Calculated properties

oxygen interstitial (O_i) in a-InGaZnO₄ quenched at a rate of 3 K/ps was studied in HSE06 (relaxed in HSE06) (remark: a learned potential made the glass; not checked against measurements, and a related check on crystals missed), where its spread (standard deviation) of the effective U across sites equals 0.33 eV.